Q: What does PBEsol at r2SCAN's lattice give for C on O's site next to interstitial H in monoclinic ZrO2 (P21/c) (charge +1, at a 3-fold site of O, C1 symmetry, local vibrational mode: the 3rd highest of 3, mainly a stretch of O-C) (remark: its lab check passed, but had no case like this)?
A: The harmonic wavenumber is 891 cm^-1.

Task: estimate the ωB97X-D3(BJ) result for gaseous Mo(NH2)⁻ (quintet, anion of: amidomolybdenum).
Answer: harmonic frequency 1 of 6 (lowest to highest) 417 cm^-1, harmonic frequency 2 of 6 (lowest to highest) 546 cm^-1, harmonic frequency 3 of 6 (lowest to highest) 591 cm^-1, harmonic frequency 4 of 6 (lowest to highest) 1534 cm^-1, harmonic frequency 5 of 6 (lowest to highest) 3476 cm^-1 and harmonic frequency 6 of 6 (lowest to highest) 3565 cm^-1

Q: What does RPBE at r2SCAN's lattice give for the complex formed by H at an interstitial site and a substitutional Ca impurity at the Ga site in beta-gallium oxide (charge 0, at a 6-fold site of Ga, C1 symmetry, local vibrational mode: the 2nd highest of 3, a bend or wag of H across its bond to O)?
A: The harmonic frequency calculated in the 80-atom host supercell with one k-point is 1327 cm^-1.

Task: estimate the rev-vdW-DF2 result for the band of the N-H stretch of NH bonded to two Si (the higher in wavenumber of 2 such; one mode per cell) at the reacting site after the step N-H* + Hf(OMe)4 → N-Hf(OMe)3* + MeOH on NH2/NH-terminated β-Si3N4(0001) (6.0 NH2 nm⁻², 6.0 NH nm⁻²) (in-plane cell area of 1.5 nm²) (remark: such values missed their lab check in r2SCAN+rVV10; the product may have lower forms).
Answer: harmonic wavenumber 3402 cm^-1

Task: estimate the HSE06 at r2SCAN's lattice result for the complex formed by a substitutional W impurity at the Hf site and a substitutional C impurity at the O site in baddeleyite-type hafnium oxide (charge -1, at a 4-fold site of O, C1 symmetry, local vibrational mode: the only one, mainly a stretch of W-C) (remark: its lab check passed, but had no case like this).
Answer: harmonic wavenumber 1000 cm^-1

Q: What does HSE06 at r2SCAN's lattice give for the complex formed by N at a substitutional site and Au at a substitutional site in diamond cubic silicon (Fd-3m, no. 227) (charge -1, Cs symmetry, local vibrational mode: the 2nd highest of 2)?
A: The harmonic frequency calculated in the 64-atom host supercell with one k-point is 648 cm^-1.

Q: What does HSE06 at r2SCAN's lattice give for the complex formed by H at an interstitial site and a substitutional Si impurity at the Ga site in wurtzite gallium nitride (P6_3mc, no. 186) (charge 0, Cs symmetry, local vibrational mode: the 2nd highest of 11)?
A: The harmonic wavenumber is 1474 cm^-1.

Q: What does PBEsol at r2SCAN's lattice give for N on O's site next to interstitial F in alpha-quartz SiO2 (P3221) (charge 0, C1 symmetry, local vibrational mode: the only one, shared by the defect's N and F, in a phonon gap) (remark: its lab check passed, but had no case like this)?
A: The harmonic wavenumber is 981 cm^-1.

Task: estimate the RPBE at r2SCAN's lattice result for B at an interstitial site in diamond (carbon) (charge +1, Cs but nearly C2v symmetry, local vibrational mode: the 2nd highest of 2) (remark: the structure may be metastable in r2SCAN).
Answer: harmonic wavenumber 1508 cm^-1

Q: What does HSE06 at r2SCAN's lattice give for the complex formed by a substitutional Sn impurity at the Zn site and a substitutional S impurity at the O site in wurtzite zinc oxide (charge +2, C3v symmetry, local vibrational mode: the 2nd highest of 2 found about its light atoms, 2-fold degenerate, in a phonon gap) (remark: its lab check passed, but had no case like this; further local modes may be missing)?
A: The harmonic wavenumber is 330 cm^-1.

Task: estimate the PBEsol result for the band of the antisymmetric Ge-H stretch of GeH3 bonded to Ge (2 modes per cell) at the reacting site after the step GeH4(g) → GeH3* + H* (at two bonded surface atoms (bare Ge and bare Ge)) on H-terminated Ge(110) (apart from the reaction site) (in-plane cell area of 1.4 nm²) (remark: the product may have lower forms).
Answer: harmonic band position averaged over modes with intensities as weights 2073 cm^-1

Q: What does r2SCAN give for the complex formed by O at an interstitial site and a substitutional S impurity at the C site in 4H-silicon carbide (P6_3mc, no. 186) (4H polytype, charge 0, Cs symmetry, local vibrational mode: the 2nd highest of 2, in a phonon gap) (remark: its lab check passed, but had no case like this; the structure may be metastable in r2SCAN)?
A: The harmonic wavenumber is 696 cm^-1 and the harmonic wavenumber after ¹⁶O → ¹⁸O isotopic substitution of the defect's oxygen is 686 cm^-1.

Q: What does ωB97X-D3(BJ) give for gaseous Ir(O)H2 (name: dihydridooxoiridium)?
A: The harmonic frequency 1 of 6 (lowest to highest) is 455 cm^-1, the harmonic frequency 2 of 6 (lowest to highest) is 541 cm^-1, the harmonic frequency 3 of 6 (lowest to highest) is 763 cm^-1, the harmonic frequency 4 of 6 (lowest to highest) is 1013 cm^-1, the harmonic frequency 5 of 6 (lowest to highest) is 2308 cm^-1 and the harmonic frequency 6 of 6 (lowest to highest) is 2325 cm^-1.

Task: estimate the ωB97X-D3(BJ) result for gaseous BF2I⁺ (doublet, cation of: difluoroiodoborane).
Answer: harmonic frequency 1 of 6 (lowest to highest) 196 cm^-1, harmonic frequency 2 of 6 (lowest to highest) 260 cm^-1, harmonic frequency 3 of 6 (lowest to highest) 501 cm^-1, harmonic frequency 4 of 6 (lowest to highest) 553 cm^-1, harmonic frequency 5 of 6 (lowest to highest) 1157 cm^-1 and harmonic frequency 6 of 6 (lowest to highest) 1638 cm^-1

Task: estimate the r2SCAN result for B on Mg's site next to interstitial H in MgO (Fm-3m) (charge 0, C3v symmetry, local vibrational mode: the 3rd highest of 4) (remark: its lab check passed, but had no case like this).
Answer: harmonic wavenumber 874 cm^-1, wavenumber ν̃ in the harmonic approximation for ²H on the defect's H site 851 cm^-1 and harmonic LVM frequency for ¹⁰B instead of ¹¹B at the defect B site 902 cm^-1

Task: estimate the rev-vdW-DF2 result for the band of the rock of CH3 bonded to Ru and Si (mixed with the rock of CH3 bonded to Si; the 3rd highest in wavenumber of 3 such; 3 modes per cell) at the reacting site before the step Cl* + SiMe3* → SiMe3Cl (earlier: SiMe3Cl dissociates at its bond to Cl) on clean Ru(0001) (in-plane cell area of 1.0 nm²) (remark: such values missed their lab check in r2SCAN+rVV10).
Answer: harmonic band position averaged over modes with intensities as weights 693 cm^-1

Q: What does ωB97X-D3(BJ) give for gaseous RhBr(CO)⁺ (doublet, cation of: bromo(carbonyl)rhodium)?
A: The harmonic frequency 1 of 6 (lowest to highest) is 88 cm^-1, the harmonic frequency 2 of 6 (lowest to highest) is 314 cm^-1, the harmonic frequency 3 of 6 (lowest to highest) is 369 cm^-1, the harmonic frequency 4 of 6 (lowest to highest) is 400 cm^-1, the harmonic frequency 5 of 6 (lowest to highest) is 446 cm^-1 and the harmonic frequency 6 of 6 (lowest to highest) is 2309 cm^-1.

Task: estimate the r2SCAN result for the complex formed by a vacancy on the O sublattice and a substitutional Al impurity at the Ga site in IGZO (InGaZnO4) (P2/m, no. 10) (Ga and Zn ordered in rows, charge +2, C1 symmetry, local vibrational mode: the 4th highest of 4, mostly of atoms other than the defect's Al) (remark: its lab check passed, but had no case like this; the structure may be metastable in r2SCAN; may lie within the host's longitudinal optical band).
Answer: harmonic wavenumber 711 cm^-1

Q: What does rev-vdW-DF2 give for the band of the bend of OH bonded to Al (one mode per cell) at the reacting site before the step O-H* + SiMe3(NMe2) → O-SiMe3* + HNMe2 on amorphous Al2O3 with 7.2 OH per nm² (1.1 nm² cell) (remark: such values missed their lab check in r2SCAN+rVV10; one small patch, and a learned potential made the glass)?
A: The harmonic wavenumber is 670 cm^-1.

Q: What does ωB97X-D3(BJ) give for gaseous VS2⁺ (triplet, rearranged, cation of: vanadium disulfide)?
A: The harmonic frequency 1 of 3 (lowest to highest) is 315 cm^-1, the harmonic frequency 2 of 3 (lowest to highest) is 334 cm^-1 and the harmonic frequency 3 of 3 (lowest to highest) is 647 cm^-1.

Q: What does HSE06 at r2SCAN's lattice give for the complex formed by H at an interstitial site and a substitutional Y impurity at the Hf site in HZO (HfZrO4) (Pc, no. 7) (polar orthorhombic phase, Hf and Zr in alternate (001) planes, charge -2, C1 symmetry, local vibrational mode: the 2nd highest of 3)?
A: The harmonic wavenumber is 1206 cm^-1.

Task: estimate the ωB97X-D3(BJ) result for gaseous AlHBr⁺ (singlet, cation of: bromohydridoaluminium).
Answer: harmonic frequency 1 of 4 (lowest to highest) 402 cm^-1, harmonic frequency 2 of 4 (lowest to highest) 405 cm^-1, harmonic frequency 3 of 4 (lowest to highest) 522 cm^-1 and harmonic frequency 4 of 4 (lowest to highest) 2109 cm^-1

Task: estimate the PBEsol at r2SCAN's lattice result for the complex formed by H at an interstitial site and a substitutional B impurity at the Be site in wurtzite beryllium oxide (P6_3mc, no. 186) (charge -2, C1 symmetry, local vibrational mode: the 2nd highest of 3, a bend or wag of H across its bond to B).
Answer: harmonic wavenumber 1264 cm^-1

Task: estimate the PBEsol at r2SCAN's lattice result for the complex formed by H at an interstitial site and a substitutional N impurity at the O site in hafnium silicate (HfSiO4) (I4_1/amd, no. 141) (charge 0, C1 symmetry, local vibrational mode: the 3rd highest of 3, a bend or wag of H across its bond to N, in a phonon gap) (remark: its lab check passed, but had no case like this).
Answer: harmonic wavenumber 748 cm^-1